Computed values

| formula | space group | case | theory | result |
|---|---|---|---|---|
| AuPtTi6 | Pm-3 | palladium incorporated on the gold sublattice (Pd_{Au}), 1 of 4 replaced | r2SCAN+SOC | N(E) within ~0.4 eV of E_F 1.116 states/eV per atom |
| Cu6Pt | R-3 | - | PBEsol | N(E) within ~0.4 eV of E_F 0.325 states/eV per atom |
| NbRh3 | Pm-3m | - | WC | N(E) within ~0.4 eV of E_F 0.630 states/eV per atom |
| Ag3SiTe4 | I-42m | bromine incorporated on the tellurium sublattice (Br_{Te}), 1 of 16 replaced | PBEsol | N(E) within ~0.4 eV of E_F 0.424 states/eV per atom |
| V6GeSb | Pm-3 | - | AM05 | N(E) within ~0.4 eV of E_F 1.159 states/eV per atom |
| Rh3WMg2 | P4/mmm | tin incorporated on the magnesium sublattice (Sn_{Mg}), 1 of 8 replaced | PBEsol | N(E) within ~0.4 eV of E_F 0.568 states/eV per atom |
| RuRhZnSn | F-43m | - | r2SCAN+D3(BJ) | N(E) within ~0.4 eV of E_F 0.321 states/eV per atom |
| MnHg3Se4 | P-43m | Au substituting for Mn, 1 in 4 | r²SCAN | N(E) within ~0.4 eV of E_F 0.203 states/eV per atom; spin polarization P close to the Fermi level 46.71 %; net spin magnetic moment per cell 13.99 μB; maximum local spin moment 4.327 μB |